Calculated properties

Within transition-state theory on rev-vdW-DF2//r²SCAN+rVV10, bis(N,N'-diisopropylacetamidinato)cobalt adsorbed on a full inhibitor layer of (dimethylamino)trimethylsilane (bound by SiMe3(NMe2) + H* → SiC3H9* + C2H7N; 0.7 per nm²) on SiOCH, modeled as methylated amorphous SiO2 with 2.8 Si-CH3 and 1.4 OH per nm² (surface cell area 1.45 nm², p = 10 Pa) (remark: not checked against measurements; one patch of a glass that a learned potential made; the slab may have a lower form; with estimated vibrations) is found to have a log10 of the fractional coverage of physisorbed or chemisorbed intact molecules in equilibrium with the gas at 250 °C, not counting reactions of -9.8. The reaction Ru(tmm)(CO)3 → Ru(tmm)(CO)2* + CO (Ru(tmm)(CO)3 = tricarbonyl(trimethylenemethane)ruthenium) at a full inhibitor layer of (dimethylamino)trimethylsilane (bound by SiMe3(NMe2) + H* → SiC3H9* + C2H7N; 3.4 per nm²), less one molecule per cell, on Si(100)(2×1) saturated with one OH/H pair per dimer (all OH on one side of the row) (cell footprint 1.18 nm²) was studied in optB88-vdW//r²SCAN+rVV10 (remark: not checked against measurements), where its reaction energy before product desorption, relative to the separated reactants equals 0.91 eV and its E(separated products) − E(separated reactants) equals 0.94 eV. Within r²SCAN+rVV10, the reaction Co(CO)3(NO) → O* + C3CoNO3* on clean TiN(100) (cell footprint 1.16 nm²) (remark: its electronic state is in doubt; other bonds change too) is found to have a N–O separation at the saddle point for the bond that breaks of 1.90 Å, a lower bound on the imaginary frequency of the transition state of 498 cm^-1 and a ZPE correction to ETS (reference: separated reactants) of -0.08 eV. Within transition-state theory on rev-vdW-DF2//r²SCAN+rVV10, the reaction [C2H5O]* + Hf(NMe2)4 → NMe2* + [C2H5O]Hf(NMe2)3 (Hf(NMe2)4 = tetrakis(dimethylamido)hafnium) at a full inhibitor layer of ethanol (bound by EtOH + OH* → C2H5O* + H2O; 5.7 per nm²) on wurtzite CoO(0001) with 5.7 bridging OH per nm² (a model of cobalt's native oxide) (1.40 nm² cell, gas at 10 Pa) (remark: not checked against measurements; an unconfirmed saddle; other bonds change too; this method nearly closes the oxide's gap; with estimated vibrations) is found to have a log10 of the backward rate constant (s⁻¹) at 250 °C of -7.6. The reaction Ru(dmbd)(CO)3 → C9H9O3Ru* + H* (by C-H scission, with the H going to the surface's N; Ru(dmbd)(CO)3 = tricarbonyl(2,3-dimethylbutadiene)ruthenium) on distorted bare cubic TaN(100) surface (cell footprint 1.54 nm²) was studied in RPBE//r²SCAN+rVV10 (remark: r2SCAN+rVV10 missed its lab check on barriers; a structure isn't fully relaxed; its electronic state is in doubt; the ideal slab's distortion is peculiar to this cell), where its energy of the transition state with respect to the separated reactants equals 1.30 eV. The reaction O-[C3H9Si]* + MoCl5 → O-MoCl4* + [C3H9Si]Cl at a full inhibitor layer of (dimethylamino)trimethylsilane (bound by SiMe3(NMe2) + H* → SiC3H9* + C2H7N; 2.3 per nm²) on hydroxylated rutile SnO2(110) (4.7 terminal and 4.7 bridging OH per nm²) (surface cell area 1.29 nm², p = 10 Pa) was studied in transition-state theory on optB88-vdW//r²SCAN+rVV10 (remark: not checked against measurements; from a constrained structure, not a true saddle; sensitive to the slab's thickness; the final products' energy is unknown; with estimated vibrations), where its log₁₀ of the net reaction rate per surface site (s⁻¹) at 250 °C, side reactions ignored equals -27.0, its log₁₀ of the net reaction rate per surface site (s⁻¹) at 400 °C, side reactions ignored equals -21.0 and its log₁₀ of the net reaction rate per surface site (s⁻¹) at 550 °C, side reactions ignored equals -17.2. Within transition-state theory on r²SCAN+rVV10, the reaction Mo(C6H6)2 → Mo(C6H6)* + C6H6 on a-MoO3 surface (4.1 OH nm⁻²) representing the native oxide of molybdenum (surface cell area 1.46 nm², p = 10 Pa) (remark: this method missed its lab check on sticking probabilities; a higher saddle may lie on the way; a lower path may exist; a structure isn't fully relaxed; from a constrained structure, not a true saddle; its electronic state is in doubt; one patch of a glass that a learned potential made; other bonds change too; the path was followed in a higher electronic state; with estimated vibrations) is found to have a log₁₀ of the net reaction rate per surface site (s⁻¹) at 150 °C, side reactions ignored of 0.3, a log₁₀ of the net reaction rate per surface site (s⁻¹) at 250 °C, side reactions ignored of 3.0, a log₁₀ of the net reaction rate per surface site (s⁻¹) at 350 °C, side reactions ignored of 4.1 and a log₁₀ of the net reaction rate per surface site (s⁻¹) at 450 °C, side reactions ignored of 4.1. The reaction O-H* + HfCl4 → O-HfCl3* + HCl at a full inhibitor layer of methanethiol (bound by MeSH + OH* → CH3S* + H2O; 3.3 per nm²) on amorphous HfO2 with 6.7 OH/nm² (cell footprint 1.19 nm²) was studied in r²SCAN+rVV10 (remark: one patch of a glass that a learned potential made), where its reacting H-Cl distance at the transition state equals 2.12 Å, its reacting Hf-O distance at the transition state equals 2.91 Å, its reacting O-H distance at the transition state equals 0.98 Å and its reacting Hf-Cl distance at the transition state equals 2.44 Å.